DFT (PBEsol) predicts that boron at the Σ5 (210)[001] symmetric tilt grain boundary in fcc copper (1 solute atom per 0.86 nm²) (remark: the same calculation in r2SCAN missed its lab check) has a solute trapping energy at the most stable trap site relative to an interstitial site in bulk Cu, negative if trapped of -1.69 eV.